Simulation summary

At the r2SCAN meta-GGA level, Nb₄AlC₃ MAX phase shows a minimum anti-site pair energy of 3.23 eV.
According to r²SCAN+rVV10, Ag3VS4 (Pmc21) has a minimum anti-site pair energy of 2.49 eV.
At the r2SCAN meta-GGA level, Sc₂Rh₃Ga₉ (C2/c, #15) (elements: metals) shows a minimum anti-site pair energy of 1.81 eV.
At the r²SCAN+U level, Ba₂Fe₂GeO₇ (Cc, #9) shows a minimum anti-site pair energy of 0.09 eV.
According to r²SCAN+rVV10, CsSc3Te5 (C2/m) (elements: metals) has a minimum anti-site pair energy of 3.59 eV.
According to r2SCAN meta-GGA, CsCl-type cobalt monosilicide (Pm3̄m, #221) has a minimum anti-site pair energy of 2.49 eV.
At the r2SCAN meta-GGA level, Hf5Si3 (P63/mcm) (elements: metals) (remark: another defect is cheaper) shows a minimum anti-site pair energy of 4.82 eV.
At the r2SCAN meta-GGA level, Sc₁₂Co₆Sb (Im3̄, #204) (elements: metals) (remark: another defect is cheaper) shows a minimum anti-site pair energy of 2.63 eV.
According to r2SCAN meta-GGA, La6Rh5 (P-31m) (elements: metals) (remark: another defect is cheaper) has a minimum anti-site pair energy of 5.62 eV.
According to r2SCAN meta-GGA, TaFeGe (F4̄3m, #216) (elements: metals) (remark: another defect is cheaper) has a minimum anti-site pair energy of 2.61 eV.
At the r2SCAN meta-GGA level, ullmannite-type BiIrSe (elements: metals) shows a minimum anti-site pair energy of 4.22 eV.
According to r²SCAN+rVV10, Ta2Te3 (P63/mmc) (elements: metals) has a minimum anti-site pair energy of 3.26 eV.
At the r2SCAN meta-GGA level, NbFeAs (F4̄3m, #216) (elements: metals) shows a minimum anti-site pair energy of 4.61 eV.
According to r2SCAN meta-GGA, Ti₃Pt (Pm3̄n, #223) (elements: metals) has a minimum anti-site pair energy of 1.61 eV.
At the r2SCAN meta-GGA level, Ni₂₁Ga₂B₆ (Fm3̄m, #225) (elements: metals) shows a minimum anti-site pair energy of 0.92 eV.
According to r2SCAN meta-GGA, CaIrSi (P4/nmm, #129) (elements: metals) has a minimum anti-site pair energy of 3.65 eV.
According to HSE06 hybrid DFT, RbCu2PaS4 (C2/m) (elements: metals) (remark: another defect is cheaper) has a minimum anti-site pair energy of 2.92 eV.
At the r2SCAN meta-GGA level, GaSnSbO₆ (Cmmm, #65) shows a minimum anti-site pair energy of 0.15 eV.
At the HSE06 hybrid DFT level, Ag2Al2SeS3 (C2) shows a minimum anti-site pair energy of 1.94 eV.
At the r2SCAN meta-GGA level, NbGe2 (Cmcm) shows a minimum anti-site pair energy of 2.32 eV.
At the r2SCAN meta-GGA level, HfPt₅Al₂ (I4/mmm, #139) (elements: metals) shows a minimum anti-site pair energy of 1.87 eV.
According to r2SCAN meta-GGA, CaFe₂Pt (Cmcm, #63) (elements: metals) has a minimum anti-site pair energy of 1.16 eV.
According to r2SCAN meta-GGA, TiSi (Pnma) has a minimum anti-site pair energy of 4.57 eV.
According to r²SCAN+rVV10, Sr₄ZnPbN₂ (Cmmm, #65) (elements: metals) has a minimum anti-site pair energy of 1.40 eV.